Computed values

At the DFT-PBEsol level, Sc4NiPt3Sb4 (#215) shows a volume of 20.3 Å³ per atom.
At the DFT-r2SCAN level, Na2Rh (#225) (P = 2 GPa) (remark: doubtful: the run may have ended in a false, metastable or unconverged electronic or spin state) shows a density of states within about 0.2 eV of the Fermi level of 1.586 states/eV per atom, a mean Fermi velocity of 1.478 10⁵ m/s, a spin polarisation near the Fermi level of -70.44 % and a largest spin moment on one atom of 0.645 μB.
According to EV93, Cs3TaO2S2 (#44) has a theoretical smallest direct gap of 3.441 eV.
According to AM05, K2Li2TiSe4 (#21) has a theoretical smallest direct gap of 1.760 eV.
According to DFT-HSE06, ZrTiGe2Si2 (#5) (remark: doubtful: it includes the strain energy of another functional's geometry) has an energy of formation of -0.49 eV per atom.
At the DFT-PBEsol level, K4Cu4SeS3 (#44) (+2.4% equibiaxial strain in (010)) shows a theoretical band gap of 0.31 eV.
At the DFT-PBEsol level, ScRh3 (#194) shows a bulk modulus of 208 GPa.
According to DFT-PBEsol, Pb4SSe2Te (C2/m) has a volume of 28.8 Å³ per atom.
At the r²SCAN+D3(BJ)-ATM level, Be3CdZn2Se6 (P3m1) shows a mean electron mass of 0.22 electron masses.
According to DFT-r2SCAN, Ga3Al3N2Sb4 (#156) has a volume of 22.9 Å³ per atom.
At the DFT-r2SCAN level, Ag2TlBSe4 (#82) shows a density of 6.440 g/cm³, a mean distance to the nearest neighbour of 2.301 Å, a lattice constant a of 5.929 Å, a lattice constant c of 10.96 Å and a mean distance from the Tl site to its 4 nearest neighbours of 2.702 Å.
According to BEEF-vdW, RbCd4P2As (#166) ((0001) plane strained biaxially by +1.5%, remaining dimensions unchanged) has an energy relative to the unstrained cell of 2.989 meV/atom and a mean in-plane stress, positive in tension of 1.413 GPa.